DFT results

HISS run on V_W near the a-HfO2/1L-WS2 interface, 3.1 Å into the monolayer WS2 from interface 2, at a site bonded to 6 S (remark: one site in one model; the carrier is trapped on other atoms nearby; the same calculation in HSE06 missed its lab check) finished: trap energy above the valence band of 1L WS2, -1/-2 transition = 1.29 eV, trap energy above the valence band of 1L WS2, -2/-3 transition = 1.91 eV